DFT results

layered hexagonal AlN alloyed with Ca and Hf (4.17% and 4.17% of the cation sublattice, respectively), flat layers imposed, zero external stress, random alloy modelled by one Al$_{44}$Ca$_{2}$Hf$_{2}$N$_{48}$ SQS by DFT (r2SCAN) (remark: not checked against measurements) -> a-axis lattice constant 3.341 Å, c lattice parameter 4.208 Å